DFT results

We ran DFT (r2SCAN) on MgAlCH (P6₃mc, no. 186) and found that its magnetic moment is 0.00 μB/atom.
We ran DFT (r2SCAN) on KHS (R3m) and found that its magnetic moment is 0.00 μB/atom.